According to rev-vdW-DF2 + harmonic transition-state theory, diffusion of subsurface C toward the Mo(111) surface (1.9 C nm⁻², initial state: lowest-energy site 2.15–4.3 Å deep, final state: lowest-energy site ≤ 2.15 Å deep) (remark: this method missed its lab check) has a common logarithm of the first-order rate constant (s⁻¹) at 200 °C of -4.1, a common logarithm of the first-order rate constant (s⁻¹) at 300 °C of -1.1 and a common logarithm of the first-order rate constant (s⁻¹) at 400 °C of 1.0.